## O<sub>6</sub>RuSr<sub>2</sub>Ti (No. 225)
PBEsol results
density of states within about 0.4 eV of the Fermi level: 0.306 states/eV per atom
spin polarisation near the Fermi level: -31.04 %
shear modulus (Hill average): 101.1 GPa
Young's modulus (Hill average): 257.6 GPa
highest zone-centre vibration of the computed cell: 812.6 cm⁻¹
largest spin moment on one atom: 1.116 μB

## Al<sub>3</sub>In<sub>2</sub>N<sub>4</sub>Sb (No. 160)
PBEsol results
calculated band gap: 0.00 eV

## ordered ZnTe<sub>0.25</sub>S<sub>0.75</sub> (No. 186)
r2SCAN results
density: 4.656 g/cm³
mean distance to the nearest neighbour: 2.382 Å
lattice constant a: 7.868 Å
lattice constant c: 6.457 Å
mean distance from S to its 4 nearest neighbours: 2.358 Å
mean distance from Te to its 4 nearest neighbours: 2.596 Å

## silver gallium selenide (No. 115)
HISS results
calculated band gap: 1.39 eV
measured: AgGaSe2 (I-42d): band gap = 1.83 eV (direct)

## Ge<sub>2</sub>LaPt<sub>2</sub> (No. 139), fixed LaNi<sub>2</sub>Ge<sub>2</sub> cell
r2SCAN results
mean distance to the nearest neighbour: 2.566 Å
mean distance from the Pt site to its 4 nearest neighbours: 2.460 Å

## MoRuV<sub>6</sub> (No. 123)
HSE06 results
remark: doubtful: it includes the strain energy of another functional's geometry
formation energy: -0.25 eV per atom

## N<sub>3</sub>YZr<sub>2</sub> (No. 164)
r2SCAN results
density of states within about 0.2 eV of the Fermi level: 0.261 states/eV per atom

## F<sub>8</sub>SiSr<sub>2</sub> (No. 12), +2% [001] uniaxial strain
r²SCANh results
calculated smallest direct gap: 8.605 eV
energy relative to the unstrained cell: 1.976 meV/atom
uniaxial stress, positive in tension: 2.215 GPa